Computed values

formula  symmetry  case  functional  remark  result
TiNb$_{2}$WN$_{4}$  P3m1  -  PET-OMAD-S (machine-learned potential)  -  lowest optical phonon at the zone centre (negative if imaginary) 104.5 cm⁻¹
TlTeS  P1  (001) in-plane biaxial strain of +2.25%, no out-of-plane cell relaxation  DFT (PBEsol)  doubtful  mean electronic relative permittivity 16.16; long-wavelength refractive index (mean over directions) 4.021
ZnTiGa2  P4/mmm  -  MS-B86bl  -  formation energy -0.43 eV/atom
Gd3RbNa2S6  C2/m  -  SevenNet-l3i5 (machine-learned potential)  -  shear modulus (Hill average) 22.27 GPa; Young's modulus (Hill average) 56.88 GPa; Poisson's ratio (Hill average) 0.277; longitudinal speed of sound in a polycrystal 4.096 km/s; transverse speed of sound in a polycrystal 2.275 km/s; elastic Debye temperature 256.0 K
ScPdIn$_{2}$  P4/mmm  -  DFT (PBEsol)  -  phonon-limited resistivity at 300 K 23.3 μΩ cm
SrPdSi  P6$_{3}$/mmc  -  optPBE-vdW  -  density of states within about 0.2 eV of the Fermi level 0.969 states/eV per atom
ordered Cu$_{2}$Si$_{0.5}$Ge$_{0.5}$S$_{3}$  Cm  -  DFT (r2SCAN)  -  mean distance from the S site to its 4 nearest neighbours 2.267 Å
HfZr$_{2}$MoN$_{4}$  Pmmm  -  DFT (PBEsol)  -  lowest optical phonon at the zone centre (negative if imaginary) -110.4 cm⁻¹
VFeRhPt  Pmmm  +1% [001] uniaxial strain  PBEsol+SOC  doubtful  net magnetic moment 0.43 μB/atom
Ba2Pt3Ga  Pmm2  -  DFT (PBEsol)  -  elastic Debye temperature 167.9 K
Be2Zn2Te3Se  Pm  -  DFT (PBEsol)  -  hole mass (harmonic mean over directions) 0.323 m_e; shear modulus (Hill average) 31.99 GPa; Young's modulus (Hill average) 81.03 GPa; highest zone-centre vibration of the computed cell 490.6 cm⁻¹; energy of mixing from BeZnTe2 and BeZnSe2 in the Pmc21 structure 27.74 meV/atom; Poisson's ratio (Hill average) 0.267
Ta$_{4}$GaSiN$_{2}$  P$\bar{6}$m2  -  DFT-LDA  -  density of states within about 0.2 eV of the Fermi level 0.385 states/eV per atom
ordered In$_{2.5}$Al$_{0.5}$N$_{2}$As  P3m1  -  PET-MAD-S 1.6 (machine-learned potential)  without LO-TO splitting  highest zone-center phonon frequency 709 cm-1
CdGeN$_{2}$  I$\bar{4}$2d  biaxially strained by +0.8% in the (001) plane  DD-r2SCANH  -  theoretical band gap 2.09 eV
FeSi-type RuSi  P2$_{1}$3  +1.5% [001] uniaxial strain  DFT (r2SCAN)  without LO-TO splitting  highest zone-center phonon frequency 445 cm-1
super-Cmcm InSb  -  +2.4% [001] uniaxial strain  DFT (PBEsol)  -  lowest optical phonon at the zone centre (negative if imaginary) 15.39 cm⁻¹